Computed values

According to r²SCAN on r²SCAN+rVV10 geometries, intact adsorbed C2H2 on clean (100) surface of TiN (coverage 0.86 per nm²) has a surface work function in the presence of the adsorbate of 3.37 eV.
At the r²SCAN on r²SCAN+rVV10 geometries level, the adsorbed product of the step SiH4 → SiH3* + H* on bare Pt(111) (coverage 0.94 per nm²) (remark: the program warned about the relaxation's electronic state; the product may have lower forms) shows a surface work function in the presence of the adsorbate of 5.67 eV.
According to r²SCAN on r²SCAN+rVV10 geometries, the adsorbed product of the step OH* → O* + H* (earlier: OH is adsorbed alone) on Cu(111) (clean surface) (coverage 1.14 per nm²) (remark: the product may have lower forms) has a surface work function in the presence of the adsorbate of 5.11 eV.
At the r²SCAN on r²SCAN+rVV10 geometries level, intact adsorbed Pt(MeCp)Me3 on W(110) (clean surface) (coverage 0.88 per nm²) (remark: partly dissociated, with a bond stretched by over 18%; at best metastable, as a reacted form is lower) shows a surface work function in the presence of the adsorbate of 4.14 eV.